Calculated properties

With r²SCAN+rVV10, we obtain for the orthorhombic antiperovskite Ca3AsN(100)/cubic AlAs(110) interface a work of interfacial separation of 1.51 J m⁻², a shortest film–substrate distance of 1.81 Å and an interface dipole of -3.30 eV. Calculations on the tetragonal Bi2O2Te(101)/orthorhombic CaSO4(100) interface with r²SCAN+rVV10 yield a work of interfacial separation of 0.27 J m⁻², a shortest film–substrate distance of 2.96 Å and an interface dipole of -0.13 eV. With r²SCAN+rVV10, we obtain for the MoO2(010)–Cr(110) interface a work of separation (WoS) of 3.16 J m⁻², a W_adh (upper limit 2 × metal surface energy) of 3.16 J m⁻², a Young contact angle θ_Y of 90 degrees and an interface distance d_int of 1.32 Å. Calculations on Au(111) on Ta3N5(011) (pseudobrookite structure) with r²SCAN+rVV10 (remark: this method failed its lab check) yield a work of separation (WoS) of 1.06 J m⁻², a W_adh (upper limit 2 × metal surface energy) of 1.06 J m⁻² and a Young contact angle θ_Y of 98 degrees. With r²SCAN+rVV10, we obtain for the cubic BaNbO3(111)/hexagonal InGaO3(0001) interface (remark: this method failed a lab check: work of separation) a work of interfacial separation of 3.19 J m⁻². With r²SCAN+rVV10, we obtain for the NaCl-type TbAs(100)/β-ThCl4(001) interface (remark: this method failed a lab check: work of separation) a work of interfacial separation of 0.49 J m⁻². Calculations on the tetragonal Pd4Se(100)/hexagonal CrSb(10-10) interface with r²SCAN+rVV10 yield a work of interfacial separation of 3.02 J m⁻², a shortest film–substrate distance of 2.54 Å and a Φ(Pd4Se) − Φ(CrSb) of -0.15 eV. Calculations on the B-terminated ReB2(0001)–Ir(001) interface with r²SCAN+rVV10 (remark: the interface didn't stay intact) yield a work of separation (WoS) of 4.91 J m⁻², a W_adh (upper limit 2 × metal surface energy) of 4.91 J m⁻², a Young contact angle θ_Y of 68 degrees and an interface distance d_int of -0.04 Å. With r²SCAN+rVV10, we obtain for the α-Ta(110)/cubic SiGe(110) interface (remark: this method failed a lab check: work of separation) a work of interfacial separation of 3.53 J m⁻². With r²SCAN+rVV10, we obtain for the hexagonal MnTe(0001)/cubic InAs(111)A interface a work of interfacial separation of 1.07 J m⁻², a shortest film–substrate distance of 2.57 Å and an interface dipole of 0.97 eV. With r²SCAN+rVV10, we obtain for P-6m2 TaN(10-10) on P42/mnm MgF2(100) (remark: this method failed a lab check: work of separation) a work of interfacial separation of 0.39 J m⁻². Calculations on F-43m GaP(100) on P42/nmc HfO2(001) with r²SCAN+rVV10 yield a work of interfacial separation of 0.55 J m⁻², a shortest film–substrate distance of 1.95 Å and an interface dipole of 0.48 eV. With r²SCAN+rVV10, we obtain for Pm-3m VRh3(110) on I41/amd HfSiO4(101) (remark: this method failed a lab check: work of separation) a work of interfacial separation of 2.05 J m⁻². With r²SCAN+rVV10, we obtain for the tetragonal Co2B(101)/cubic BAs(110) interface (remark: this method failed a lab check: work of separation) a work of interfacial separation of 2.51 J m⁻². Calculations on the α-Co2Si(100)/tetragonal Cu2ZnGeSe4(101) interface with r²SCAN+rVV10 (remark: this method failed a lab check: work of separation) yield a work of interfacial separation of 2.81 J m⁻². With r²SCAN+rVV10, we obtain for P-3m1 PtTe2(0001) on R-3c AlF3(01-12) (remark: this method failed a lab check: work of separation) a work of interfacial separation of 0.24 J m⁻². Calculations on the TaN-terminated tungsten carbide-type TaN(10−11)–Ir(001) interface with r²SCAN+rVV10 (remark: this method failed its lab check) yield a work of separation (WoS) of 4.94 J m⁻², a W_adh (upper limit 2 × metal surface energy) of 4.94 J m⁻² and a Young contact angle θ_Y of 67 degrees. Calculations on the body-centered cubic Mo(100)/cubic HfN(100) interface with r²SCAN+rVV10 yield a work of interfacial separation of 5.94 J m⁻², a shortest film–substrate distance of 2.18 Å and a Φ(Mo) − Φ(HfN) of 1.68 eV. Calculations on the diamond-type C(001)–Os(0001) interface with r²SCAN+rVV10 (remark: this method failed its lab check) yield a work of separation (WoS) of 4.18 J m⁻², a W_adh (upper limit 2 × metal surface energy) of 4.18 J m⁻² and a Young contact angle θ_Y of 82 degrees. Calculations on the orthorhombic P(010)/tetragonal PdS(110) interface with r²SCAN+rVV10 yield a work of interfacial separation of 0.35 J m⁻², a shortest film–substrate distance of 2.06 Å and an interface dipole of -1.57 eV. With r²SCAN+rVV10, we obtain for Fd-3m MgCu2(100) on P42/mnm MnF2(100) (remark: this method failed a lab check: work of separation) a work of interfacial separation of 1.30 J m⁻². Calculations on the trigonal CaSb2O6(10-12)/4H SiC(11-20) interface with r²SCAN+rVV10 yield a work of interfacial separation of 2.23 J m⁻², a shortest film–substrate distance of 1.74 Å and an interface dipole of -1.49 eV. Calculations on the tetragonal Ir3Si(001)/hexagonal CdSe(11-20) interface with r²SCAN+rVV10 (remark: this method failed a lab check: work of separation) yield a work of interfacial separation of 2.28 J m⁻². With r²SCAN+rVV10, we obtain for the trigonal CaI2(0001)/rhombohedral double perovskite Ba2BiSbO6(10-11) interface a work of interfacial separation of 0.19 J m⁻², a shortest film–substrate distance of 3.61 Å and an interface dipole of -0.12 eV.